Computed values

Ga<sub>3</sub>CuSr<sub>2</sub> (Fmmm) by r2SCAN meta-GGA → bulk modulus 47 GPa
Ru<sub>6</sub>Nb<sub>2</sub>B (Fm-3m) by r2SCAN meta-GGA → spread of the superconducting gap over the Fermi surface in r2SCAN, with any correction for spin-orbit coupling 99 %, London penetration depth without defects in r2SCAN, with any correction for spin-orbit coupling 47 nm, coherence length without defects in r2SCAN, with any correction for spin-orbit coupling 660 nm, product of λ and the phonons' mean square energy in r2SCAN, with any correction for spin-orbit coupling 296 meV², logarithmic mean energy of the phonons that couple 21.3 meV
β-dialuminium titanium pentaoxide (Cmcm) by r2SCAN meta-GGA → density 3.72 g/cm³, energy above competing phases 23 meV/atom, cohesive energy 6.55 eV/atom; vs experimental value: density 3.73 g/cm³ (theoretical (X-ray) density)
Zr2Nb2C3 (R-3m) by r²SCAN+rVV10 → formation energy -0.84 eV/atom
ZrHf<sub>2</sub>Si<sub>2</sub> (P4/mbm) by r²SCAN, at 300 K with vibrations → volume at 300 K with vibrations by r2SCAN 18.34 Å³ per atom
MgCd2O3 (P-3m1) by HSE06 hybrid DFT → theoretical least direct gap 2.11 eV, density 6.97 g/cm³, energy above competing phases 53 meV/atom
IrLi<sub>3</sub> (Fm-3m) by r2SCAN meta-GGA → density 6.80 g/cm³, energy above competing phases 271 meV/atom, cohesive energy 2.89 eV/atom, states at Fermi level 0.16 per eV per atom
orthorhombic dicalcium silicide by Meep, on r²SCAN+rVV10 with the gap of HSE06 → efficiency of a flat lens's zone at 532 nm 11.3 %